Simulation summary

Crystal; Symmetry; Case; Theory; Remark; Result
Ir(cyclo[CCH2CH2CHCHCH2CH2CH])Cp adsorbed on Ir(111); -; -; r2SCAN+rVV10//rev-vdW-DF2; the same calculation in rev-vdW-DF2 missed its lab check; formation energy (reference species: Ir(s), CH4(g), H2(g)) 12.11 eV
H interstitial in amorphous Ga-Zn-O (Ga:Zn = 1:2); -; mean over samples, E_F = E_CBM, vs. ½H2; HISS; "a learned potential made the glass; the activation energy is too high, to judge by measurements"; E_f + E_m (lowest formation energy, long-range migration barrier), q = +1 1.11 eV
CdSe; P63mc; interstitial H at the I2 stacking fault on (0001), charge +1; r2SCAN; -; "QTAIM charge of H at the energetically most favorable site in the fault -0.09 e; nearest-neighbor distance of H at the most stable fault site 1.469 Å; Bader charge of H far from the fault -0.09 e; d_NN(H) far from the fault 1.469 Å"
RuSi; Pm-3m, cubic; F interstitial, p(HF) = p(H2) = 1 bar, assuming no compound formation; PBEsol on rescaled r2SCAN geometries; not checked against measurements; "base-10 logarithm of the solid solubility of fluorine at 100 °C in atoms per matrix atom -77.2; base-10 logarithm of the solid solubility of fluorine at 400 °C in atoms per matrix atom -44.7; base-10 logarithm of the solid solubility of fluorine at 800 °C in atoms per matrix atom -29.6"